Simulation summary

- WCl5 on the fluorinated (111) surface of bixbyite Y2O3 carrying 3.1 bridging F atoms per nm², associative (non-dissociative) adsorption at 0.52 nm⁻²: r2SCAN+rVV10 d_min(Cl_ads-Y_surf) 2.75 angstrom, d_min(W_ads-O_surf) 1.84 angstrom, largest Δd(W-Cl) on adsorption 0.340 angstrom